Simulation summary

a mean-field microkinetic model on optB88-vdW//rev-vdW-DF2 (worse than guessing on published processes) run on Rh thermal ALD on the Rh(211) surface with Rh(acac)3 as the precursor and H2O as the co-reactant, doses: 10 Pa for 2 s then 100 Pa for 10 s, with 5 s purges, acac: acetylacetonate (remark: this model missed its lab check; every site acts as a step edge in the model; the model has no sink for the precursor's carbon, so any that stays limits growth; saturation is unsure, as dense layers rebuild the surface; no growth of Rh, with solid C favoured; that may be false, as this functional puts deposition too far uphill) finished: net Rh growth per cycle (100 °C) = 0.14 atoms/nm²
a mean-field microkinetic model on r²SCAN+rVV10//rev-vdW-DF2 (worse than guessing on published processes) run on thermal ALD of RhSi on silicon-terminated RhSi(011) (MnP structure type, b < a < c) with [RhCl(CO)2]2 as the precursor followed by SiH3N(CH3)2 as the co-reactant, doses: 10 Pa for 2 s then 100 Pa for 10 s, with 5 s purges (remark: this model missed its lab check; growth from the precursor alone may be false; the model has no sink for the precursor's carbon, so any that stays limits growth; some by-products' volatility is assumed; saturation is unsure, as dense layers rebuild the surface; self-limited growth, with solid C favoured; the amount may depend on the film's assumed reach) finished: net Rh growth per cycle (300 °C) = 25 atoms/nm², net Si growth per cycle (300 °C) = 33 atoms/nm²